When Ca2MgGa3Al4 [P-4m2] is calculated with r2SCAN, the bare Drude plasma energy is 3.88 eV, the minimum Drude plasma frequency over polarization directions is 1.93 eV, the lowest plasmon energy ħω_pl is 13.32 eV, the solar absorptance of an opaque sample is 41 %, the visible light transmittance of a 10 nm film is 14 % and the hyperbolic bandwidth is 0.28 eV.
When Hf3TeCl7 [#8] is calculated with r2SCAN+rVV10, the average volume of hafnium atoms by Bader partitioning is 13.8 Å³, the average volume of tellurium atoms by Bader partitioning is 41.7 Å³ and the average volume of chlorine atoms by Bader partitioning is 29.2 Å³.
When ScBa2Cl7 [#4] is calculated with r2SCAN+rVV10 shifted to the HSE06 gap, the refractive index at 589 nm in a direction 33° from the a axis is 1.81, the 589 nm refractive index for polarization 38° off the c-axis is 1.83 and the index of refraction along b at a wavelength of 589 nm is 1.83.
When CaCu2P4 [Fddd] is calculated with r2SCAN, the mean atomic volume is 17.5 Å3/atom.
We ran r2SCAN on Y3Ir [Pnma] and found that its Y 4d electron count per atom (filled states) is 2.0, its occupied Y 4d band centre relative to E_F is -1.76 eV, its Ir 5d electron count per atom (filled states) is 8.1 and its occupied Ir 5d band centre relative to E_F is -2.85 eV.
We ran r2SCAN on Sc2NiRh [P4/mmm] and found that its average volume of scandium atoms by Bader partitioning is 10.5 Å³, its average volume of nickel atoms by Bader partitioning is 19.8 Å³ and its average volume of rhodium atoms by Bader partitioning is 23.9 Å³.
When ordered Hf0.5Ti2.5In2 [#123] is calculated with r2SCAN, the G is 62.6 GPa, the modulus of elasticity is 156 GPa, the Poisson's ratio σ is 0.24, the ρ_calc is 7.49 g/cm3, the K is 101 GPa and the elastic anisotropy index Aᵁ is 0.60.
When BaMg3C4O12 [#155] is calculated with r2SCAN shifted to the HSE06 gap, the refractive index extrapolated to infinite wavelength is 1.64, the optical dielectric constant is 2.69, the index of refraction at 589 nm is 1.65, the optical anisotropy Δn in the long-wavelength limit is 0.154, the Δn(589 nm) is 0.161 and the Abbe number is 69.
When Al8Cu2Co3 [#65] is calculated with r2SCAN, the CIELAB lightness L* is 74, the CIELAB a* is 3, the b* is 4 and the CIELAB chroma is 5.
When Rb5P3O10 [#15] is calculated with r2SCAN, the Bader partial charge averaged over Rb sites is 0.89 e, the Bader partial charge averaged over P sites is 3.83 e and the Bader partial charge averaged over O sites is -1.59 e.
When AgNpO2(SeO3) [P-1] is calculated with r2SCAN, the effective hole mass parallel to a is 35 m_0.
We ran r2SCAN on Rh3Sb2As2 [#14] and found that its N(E_F) with SOC is 0.55 per eV per atom.
We ran r2SCAN on Hg3Gd [#194] and found that its hyperbolic bandwidth is 0.00 eV and its average interband ε₂ between 800 and 2500 nm is 49.
We ran r2SCAN on CuInCr4S8 [F-43m] and found that its average electron effective mass is 0.92 m_0.
We ran r2SCAN on NaCuHfTeSe2 [Cmcm] and found that its average volume of sodium atoms by Bader partitioning is 10.2 Å³, its average volume of copper atoms by Bader partitioning is 14.2 Å³, its average volume of hafnium atoms by Bader partitioning is 13.8 Å³, its average volume of tellurium atoms by Bader partitioning is 37.7 Å³ and its average volume of selenium atoms by Bader partitioning is 33.9 Å³.
We ran r2SCAN on Ag2MgBa [#166] and found that its Ba 5d partial density of states at the Fermi level per eV per Ba atom is 0.84 and its Ag 4d partial density of states at the Fermi level per eV per Ag atom is 0.028.
We ran r2SCAN on Fe5Hf4Sc [#123] and found that its CIELAB lightness L* is 76, its CIELAB a* is 3, its b* is 0.00 and its CIELAB chroma is 3.
When Cu4YCaSi4 [#123] is calculated with r2SCAN, the mean atomic volume is 15.8 Å3/atom.
When Tl2HfSi2O7 [P21/m] is calculated with r2SCAN, the Si 3p electron count per atom (filled states) is 0.9, the mean energy of the filled silicon 3p states measured from the valence band edge is -4.46 eV, the O 2p electron count per atom (filled states) is 5.1 and the mean energy of the filled oxygen 2p states measured from the valence band edge is -2.53 eV.
We ran HSE06 on TbCuSO7H3 [#62] (remark: 4f levels left out) and found that its theoretical smallest direct gap is 4.76 eV.
When ScLaSb2 [#166] is calculated with r2SCAN+rVV10, the occupied Sb 5s band centre relative to E_F is -8.85 eV, the Sb 5p electron count per atom (filled states) is 3.9 and the occupied Sb 5p band centre relative to E_F is -2.05 eV.
We ran r2SCAN on HfZr2Rh [Cmcm] and found that its N(E_F) with SOC is 0.98 per eV per atom and its atomisation energy per atom including spin-orbit effects is 6.06 eV atom⁻¹.
We ran r2SCAN on AuCu3Sc2 [#99] and found that its absorptive part of the interband relative permittivity at 3 eV is 10 and its absorptive part of the interband relative permittivity at 5 eV is 9.8.
When LiSiB6 [#64] is calculated with r2SCAN shifted to the HSE06 gap, the refractive index extrapolated to infinite wavelength is 2.79, the optical dielectric constant is 7.77, the index of refraction at 589 nm is 2.95, the optical anisotropy Δn in the long-wavelength limit is 0.019, the Δn(589 nm) is 0.054 and the photon energy at which the direct absorption coefficient reaches 1 μm⁻¹ is 2.90 eV.